Calculations on cubic LuAG (Lu3Al5O12) (Ia-3d, No. 230) (gap: G0W0, wavelength: 193, thickness: 500) with r²SCAN with independent particles and G0W0's gap, where absorption reaches 1 per μm (remark: 0.56 eV above the gap) yield a photon energy at which the absorption coefficient reaches 1 μm⁻¹ of 8.28 eV. Calculations on rhombohedral TiNb3O6 (R-3, No. 148) (gap: HSE06, wavelength: 589, thickness: 500) with r²SCAN with independent particles and HSE06's gap, where absorption reaches 1 per μm (remark: by direct transitions alone, 0.17 eV above the indirect gap) yield a photon energy at which the absorption coefficient reaches 1 μm⁻¹ of 1.54 eV. Calculations on orthorhombic KGdCuO3 (Immm, No. 71) with r²SCAN+U with independent particles and r²SCAN+U's gap, where absorption reaches 1 per μm (remark: by direct transitions alone, 0.58 eV above the indirect gap) yield a photon energy at which the absorption coefficient reaches 1 μm⁻¹ of 2.09 eV. Calculations on monoclinic InGa2AlO6 (C2/c, No. 15) with r²SCAN with independent particles and HSE06's gap, where absorption reaches 1 per μm (remark: by direct transitions alone, 0.15 eV above the indirect gap) yield a photon energy at which the absorption coefficient reaches 1 μm⁻¹ of 3.99 eV. With r²SCAN with independent particles and HSE06's gap, where absorption reaches 1 per μm, we obtain for orthorhombic NaErTi2O6 (Pmn2_1, No. 31) (gap: HSE06, wavelength: 589, thickness: 500) (remark: by direct transitions alone, 0.09 eV above the indirect gap) a photon energy at which the absorption coefficient reaches 1 μm⁻¹ of 4.20 eV. With r²SCAN with independent particles and G0W0's gap, where absorption reaches 1 per μm, we obtain for rhombohedral Li3YS3 (R-3, No. 148) (gap: G0W0, wavelength: 193, thickness: 500) (remark: by direct transitions alone, 0.34 eV above the indirect gap) a photon energy at which the absorption coefficient reaches 1 μm⁻¹ of 5.19 eV. Calculations on orthorhombic scandium tungstate with r²SCAN with independent particles and HSE06's gap, where absorption reaches 1 per μm (remark: by direct transitions alone, 0.12 eV above the indirect gap) yield a photon energy at which the absorption coefficient reaches 1 μm⁻¹ of 5.89 eV. Calculations on zircon (ZrSiO4) (gap: HSE06, wavelength: 589, thickness: 500) with r²SCAN with independent particles and HSE06's gap, where absorption reaches 1 per μm (remark: by direct transitions alone, 0.32 eV above the indirect gap) yield a photon energy at which the absorption coefficient reaches 1 μm⁻¹ of 6.81 eV. With r²SCAN with independent particles and HSE06's gap, where absorption reaches 1 per μm, we obtain for TiGeO4 (Cmmm) (remark: 0.70 eV above the gap) a photon energy at which the absorption coefficient reaches 1 μm⁻¹ of 3.66 eV. With r²SCAN with independent particles and HSE06's gap, where absorption reaches 1 per μm, we obtain for triclinic ordered Sb2Se2.625S0.375 (P-1, No. 2) a photon energy at which the absorption coefficient reaches 1 μm⁻¹ of 1.49 eV. Calculations on rhombohedral beta-copper(I) thiocyanate with r²SCAN+rVV10 with independent particles and HSE06's gap, where absorption reaches 1 per μm (remark: by direct transitions alone, 0.52 eV above the indirect gap) yield a photon energy at which the absorption coefficient reaches 1 μm⁻¹ of 3.83 eV. Calculations on cubic ordered Mg0.75Cd0.25Te (P-43m, No. 215) with an independent-particle absorption spectrum (r²SCAN+rVV10, shifted to HSE06's gap) yield a photon energy at which the absorption coefficient reaches 1 μm⁻¹ of 2.78 eV, an IPA birefringence Δn(0) in the static limit of 0.000, a polarization anisotropy of the absorption onset of 0.00 eV, a n(0) (IPA) of 2.36, an ε_∞ (IPA) of 5.56 and a computed offset of the absorption edge above E_g of 0.03 eV. With r²SCAN with independent particles and HSE06's gap, where absorption reaches 1 per μm, we obtain for monoclinic Ga4Al2O9 (C2/m, No. 12) (remark: by direct transitions alone, 0.10 eV above the indirect gap) a photon energy at which the absorption coefficient reaches 1 μm⁻¹ of 4.89 eV. Calculations on ZB indium phosphide with r²SCAN+rVV10 with independent particles and HSE06's gap, where absorption reaches 1 per μm yield a photon energy at which the absorption coefficient reaches 1 μm⁻¹ of 1.46 eV. With r²SCAN+rVV10 with independent particles and HSE06's gap, where absorption reaches 1 per μm, we obtain for LiCdInSe3 (Cm) a photon energy at which the absorption coefficient reaches 1 μm⁻¹ of 2.16 eV. With r²SCAN+U with independent particles and HSE06's gap, where absorption reaches 1 per μm, we obtain for monoclinic trirutile CrTa2O6 (gap: HSE06, wavelength: 193, thickness: 500) (remark: by direct transitions alone, 0.20 eV above the indirect gap) a photon energy at which the absorption coefficient reaches 1 μm⁻¹ of 1.59 eV. Calculations on BiScSe3 (Pnma) (gap: HSE06, wavelength: 589, thickness: 500) with r²SCAN+rVV10 with independent particles and HSE06's gap, where absorption reaches 1 per μm (remark: by direct transitions alone, 0.40 eV above the indirect gap) yield a photon energy at which the absorption coefficient reaches 1 μm⁻¹ of 2.08 eV. With an independent-particle absorption spectrum (r²SCAN, shifted to G0W0's gap), we obtain for orthorhombic InGa2N3 (Cmc2_1, No. 36) a photon energy at which the absorption coefficient reaches 1 μm⁻¹ of 2.33 eV, a computed offset of the absorption edge above E_g of 0.02 eV, an optical birefringence at 589 nm of 0.019 and a n(589 nm) of 2.49. With r²SCAN with independent particles and HSE06's gap, where absorption reaches 1 per μm, we obtain for hexagonal YAlCO (P6_3mc, No. 186) (remark: by direct transitions alone, 0.92 eV above the indirect gap) a photon energy at which the absorption coefficient reaches 1 μm⁻¹ of 3.15 eV. Calculations on trigonal ordered GaSe0.5S0.5 (P3m1, No. 156) with r²SCAN with independent particles and HSE06's gap, where absorption reaches 1 per μm (remark: by direct transitions alone, 0.94 eV above the indirect gap) yield a photon energy at which the absorption coefficient reaches 1 μm⁻¹ of 2.48 eV. With r²SCAN with independent particles and HSE06's gap, where absorption reaches 1 per μm, we obtain for monoclinic CsTaSBr4 (C2, No. 5) (remark: by direct transitions alone, 0.23 eV above the indirect gap) a photon energy at which the absorption coefficient reaches 1 μm⁻¹ of 3.46 eV. With r²SCAN with independent particles and HSE06's gap, where absorption reaches 1 per μm, we obtain for monoclinic Sr2YSbO6 (P2_1/c, No. 14) (remark: by direct transitions alone, 0.41 eV above the indirect gap) a photon energy at which the absorption coefficient reaches 1 μm⁻¹ of 6.18 eV. With r²SCAN+rVV10 with independent particles and HSE06's gap, where absorption reaches 1 per μm, we obtain for tetragonal AgMg2AlTe4 (I-42m, No. 121) a photon energy at which the absorption coefficient reaches 1 μm⁻¹ of 2.79 eV. Calculations on Y2Te3 (Fddd) with r²SCAN+D4 with independent particles and HSE06's gap, where absorption reaches 1 per μm (remark: 0.88 eV above the gap) yield a photon energy at which the absorption coefficient reaches 1 μm⁻¹ of 2.10 eV. With r²SCAN+U with independent particles and r²SCAN+U's gap, where absorption reaches 1 per μm, we obtain for orthorhombic TbCrGeO5 (Pbam, No. 55) (gap: own, wavelength: 589, thickness: 500) (remark: by direct transitions alone, 0.27 eV above the indirect gap) a photon energy at which the absorption coefficient reaches 1 μm⁻¹ of 3.70 eV. Calculations on PdSe2O5 (C2/c) with r²SCAN with independent particles and HSE06's gap, where absorption reaches 1 per μm (remark: 0.52 eV above the gap) yield a photon energy at which the absorption coefficient reaches 1 μm⁻¹ of 3.51 eV. Calculations on chalcopyrite AgAlS2 (I-42d) with r²SCAN with independent particles and HSE06's gap, where absorption reaches 1 per μm yield a photon energy at which the absorption coefficient reaches 1 μm⁻¹ of 3.33 eV. With r²SCAN with independent particles and HSE06's gap, where absorption reaches 1 per μm, we obtain for tetragonal AgIn2AsTe2 (I-4m2, No. 119) a photon energy at which the absorption coefficient reaches 1 μm⁻¹ of 0.71 eV. Calculations on CaUO4 (R-3m) with r²SCAN with independent particles and HSE06's gap, where absorption reaches 1 per μm (remark: by direct transitions alone, 0.33 eV above the indirect gap) yield a photon energy at which the absorption coefficient reaches 1 μm⁻¹ of 4.23 eV. Calculations on orthorhombic La2Fe2Se5 (Cmc2_1, No. 36) (gap: own, wavelength: 589, thickness: 500) with r²SCAN with independent particles and r²SCAN's gap, where absorption reaches 1 per μm yield a photon energy at which the absorption coefficient reaches 1 μm⁻¹ of 0.47 eV. With r²SCAN+U with independent particles and r²SCAN+U's gap, where absorption reaches 1 per μm, we obtain for cubic hafnium pyrovanadate (Pa-3, No. 205) (remark: by direct transitions alone, 0.12 eV above the indirect gap) a photon energy at which the absorption coefficient reaches 1 μm⁻¹ of 3.20 eV. With r²SCAN+rVV10 with independent particles and G0W0's gap, where absorption reaches 1 per μm, we obtain for tetragonal CdZnGe2P4 (I-4, No. 82) (gap: G0W0, wavelength: 589, thickness: 500) (remark: by direct transitions alone, 0.14 eV above the indirect gap) a photon energy at which the absorption coefficient reaches 1 μm⁻¹ of 2.04 eV.